Calculated properties

formula	case	theory	ground-state Bader charge of Al [e]	Δq_Bader(Al) relative to the pristine bulk [e]
aluminum nitride	Ga atom occupying an Al lattice site complexed with a N self-interstitial, charge -3, atom: Al with 5 N at 1.85 to 2.06 Å, 2.0 Å from the defect	r²SCAN	2.43	0.02